Simulation summary

[r2SCAN] Si(110), with one H on each top Si atom, then modified (added H: 4.8 per nm²), recoil ejection of SiH3 from the surface, entire SiH₃ fragment knocked perpendicularly away from the surface, initially held by 1 Si–Si bond with its Si atom 0.97 Å lower than the highest atom, lateral cell area 1.25 nm², 0 K (remark: this method missed its lab check on differences between elements' cohesive energies): energy to remove a neutral SiH₃ fragment to infinity without any relaxation = 2.89 eV